{"compound": "Cl-covered Pd(110) at a coverage of 9.3 Cl atoms/nm², starting from the clean surface", "system": "removal of one surface atom as PdCl2(g), 0.86 nm² cell", "method": "rev-vdW-DF2//r²SCAN+rVV10", "remark": "not checked against measurements; a rebuilt layer, which a real surface needn't reach; an upper bound; its electronic state is in doubt; r2SCAN+rVV10's magnetism here may be an artefact", "E_removal (easiest site found, any ligands from the surface) [eV]": 2.81}
{"compound": "OH⁻ attack on a SiH₂(OH)-GeH₃ cluster representing SiGe with Si–Ge bond rupture in aqueous medium", "system": "3 further explicit waters, etchant at 1 mol/L, associative path", "method": "LC-ωPBE-D3(BJ)/SMD//B3LYP-D4", "remark": "this method missed its lab check; the change with temperature is unreliable; ωB97M-V's barriers for Ge and SiGe are far above those from measured etch rates", "log10(k_Eyring/s⁻¹) per bond at 80 °C with 1 mol/L etchant": 3.2}
{"compound": "R-stacked bilayer of trigonal prismatic MoSe₂ with the top-layer anions directly above the bottom-layer metal atoms", "system": "at -1% biaxial strain, sites lettered from the bottom, anions in capitals", "method": "LDA", "remark": "not checked against measurements", "computed bandgap [eV]": 1.18}
{"compound": "anosovite-type tritantalum pentanitride", "system": "Bᵢ center", "method": "DD-RSH-CAM", "shortest B–N bond length, q = +3 [angstrom]": 1.47}